Computed values

r2SCAN predicts that TaFeNiIr in Pmmm, orthorhombic has an absolute value of eQV_zz/h at the iridium nucleus of 118 MHz and a highest Ir NQR frequency of 62.2 MHz.
r²SCAN+rVV10 predicts that Hg(NO3)(OH) in P21/c has an absolute value of eQV_zz/h at the nitrogen nucleus of 0.153 MHz and a highest N NQR frequency of 0.126 MHz.
r2SCAN gives Sr8PdIn2 in C2/m, monoclinic an absolute value of eQV_zz/h at the indium nucleus of 144 MHz and a highest In NQR frequency of 23.0 MHz.
r2SCAN gives Zr4IrPd in P4/mcc, tetragonal an absolute value of eQV_zz/h at the iridium nucleus of 427 MHz and a highest Ir NQR frequency of 214 MHz.
r2SCAN gives CaAu2F8 in I422 an absolute value of eQV_zz/h at the gold nucleus of 330 MHz and a highest Au NQR frequency of 165 MHz.
r2SCAN gives ZnAu2F8 in P21/c an absolute value of eQV_zz/h at the gold nucleus of 345 MHz and a highest Au NQR frequency of 173 MHz.
r2SCAN predicts that Sr2Ag3AuIn4 in P-4m2, tetragonal has an absolute value of eQV_zz/h at the gold nucleus of 36.7 MHz and a highest Au NQR frequency of 18.4 MHz.
r2SCAN predicts that CoRh2Ir in Cm, monoclinic has an absolute value of eQV_zz/h at the iridium nucleus of 74.9 MHz and a highest Ir NQR frequency of 38.3 MHz.
r²SCAN+rVV10 predicts that Cs3RbAu2As2 in Pm, monoclinic has an absolute value of eQV_zz/h at the gold nucleus of 708 MHz and a highest Au NQR frequency of 354 MHz.
r2SCAN predicts that Ba6PdCu in P-31c, trigonal has an absolute value of eQV_zz/h at the palladium nucleus of 5.85 MHz, a highest Pd NQR frequency of 1.76 MHz, a principal EFG component V_zz at the Cu site of 0.31 ×10²¹ V/m², an EFG asymmetry parameter η at the Cu site of 0.00, an absolute value of eQV_zz/h at the copper nucleus of 1.67 MHz and a highest Cu NQR frequency of 0.837 MHz.
r2SCAN predicts that TaRuIrPt in Pmmm, orthorhombic has an absolute value of eQV_zz/h at the ruthenium nucleus of 26.3 MHz, a highest Ru NQR frequency of 7.07 MHz, a principal EFG component V_zz at the Ir site of 6.17 ×10²¹ V/m², an EFG asymmetry parameter η at the Ir site of 0.39, an absolute value of eQV_zz/h at the iridium nucleus of 122 MHz and a highest Ir NQR frequency of 62.4 MHz.
r2SCAN gives Ni2AuGa in P4/mmm, tetragonal an absolute value of eQV_zz/h at the gold nucleus of 219 MHz and a highest Au NQR frequency of 110 MHz.
r2SCAN gives Sr2Mg3Ir2 in C2/m, monoclinic an absolute value of eQV_zz/h at the iridium nucleus of 317 MHz and a highest Ir NQR frequency of 180 MHz.
r2SCAN predicts that La2Ir2Si in C2/c, monoclinic has an absolute value of eQV_zz/h at the iridium nucleus of 869 MHz and a highest Ir NQR frequency of 446 MHz.
r2SCAN gives Ca2PdAu in P21/m, monoclinic an absolute value of eQV_zz/h at the gold nucleus of 212 MHz and a highest Au NQR frequency of 111 MHz.
r2SCAN predicts that La2Au2Sn in P4/mbm has an absolute value of eQV_zz/h at the gold nucleus of 284 MHz and a highest Au NQR frequency of 145 MHz.
r2SCAN predicts that Ba12Cu6Al in Im-3 has an absolute value of eQV_zz/h at the copper nucleus of 20.0 MHz, a highest Cu NQR frequency of 10.0 MHz and a principal EFG component V_zz at the Al site of 0.00 ×10²¹ V/m².
r2SCAN predicts that Sc3Ir2Au in P4/mmm, tetragonal has an absolute value of eQV_zz/h at the gold nucleus of 43.7 MHz and a highest Au NQR frequency of 21.8 MHz.
r2SCAN predicts that VNiIr2 in R-3m has an absolute value of eQV_zz/h at the iridium nucleus of 90.8 MHz and a highest Ir NQR frequency of 46.4 MHz.
r2SCAN predicts that ZrIr4Sn6 in I-42m has an absolute value of eQV_zz/h at the iridium nucleus of 108 MHz and a highest Ir NQR frequency of 54.8 MHz.
r²SCAN+rVV10 predicts that Rb2MgHgI6 in P1, triclinic has an absolute value of eQV_zz/h at the mercury nucleus of 238 MHz and a highest Hg NQR frequency of 129 MHz.
r2SCAN gives Bi2AuO5 in P4/ncc, tetragonal an absolute value of eQV_zz/h at the gold nucleus of 16.7 MHz and a highest Au NQR frequency of 8.36 MHz.
r2SCAN predicts that LaAu(CO3)2 in C2/c has an absolute value of eQV_zz/h at the gold nucleus of 449 MHz, a highest Au NQR frequency of 225 MHz and a principal EFG component V_zz at the C site of 3.09 ×10²¹ V/m².
r2SCAN gives CeEuCoH6 in F-43m, cubic an absolute value of eQV_zz/h at the cobalt nucleus of 4.40 MHz, a highest Co NQR frequency of 0.944 MHz, a principal EFG component V_zz at the H site of 0.34 ×10²¹ V/m², an EFG asymmetry parameter η at the H site of 0.12, an absolute value of eQV_zz/h at the hydrogen nucleus of 0.024 MHz and a highest H NQR frequency of 0.018 MHz.